DFT results

Task: estimate the DFT-LDA result for the (10-11) facet of D019 WIr3 (film 9.7 angstroms in thickness) (remark: doubtful).
Answer: density of states within about 0.2 eV of the Fermi energy 0.829 states/eV per atom

Q: What does r²SCAN give for the (010) facet of C4 Hf1 Mo1 Nb2 (space group C2/m) (film 6.3 angstroms in thickness)?
A: The work function φ is 3.85 eV.

Q: What does DFT-LDA give for the (110) facet of Bi1 Nb1 O4 (space group Cmc21) (film 3.8 angstroms in thickness) (remark: doubtful: it includes the strain energy of another functional's geometry)?
A: The surface energy σ is 0.59 J m⁻².

Task: estimate the HSE result for V_Ge^0 (site 2 of 5) in ordered Sn0.125Ge0.875 (space group C2/m) (Ge-rich case, periodic cell with 32 atoms) (remark: doubtful: it includes the strain energy of another functional's geometry).
Answer: formation enthalpy 2.42 eV